DFT results

According to DD-RSH-CAM, Li on Sb's site in orthorhombic Sb2Se3 in Pnma (on the 4c site with 6 Se neighbours at a mean 2.95 Å) has a r_min(Li–Se), charge state q = 0 of 2.59 Å, an off-center displacement of Li (charge state 0) of 0.44 Å, a r_min(Li–Se), charge state q = -2 of 2.60 Å and an off-center displacement of Li (charge state -2) of 0.55 Å.